First-principles data

| Compound | Symmetry | System | Method | Remark | Result |
|---|---|---|---|---|---|
| InGa3AlN5 | R3m | - | SevenNet-l3i5 (machine-learned potential) | - | volume 12.3 Å³ per atom |
| V2Fe intermetallic | P-3m1 | - | HISS | - | density of states within about 0.2 eV of the Fermi level 0.221 states/eV per atom |
| lead strontium sulfide (PbSr3S4) | P4/mmm | constrained to the BaSr3S4 lattice | LDA | without LO-TO splitting | top optical phonon 233 cm⁻¹ |
| MgZn2F6 | P-31m | - | r2SCAN | - | lowest optical phonon at the zone centre (negative if imaginary) 80.20 cm⁻¹; mean electronic relative permittivity 2.262; long-wavelength refractive index (mean over directions) 1.504; birefringence (extraordinary less ordinary index) -0.042 |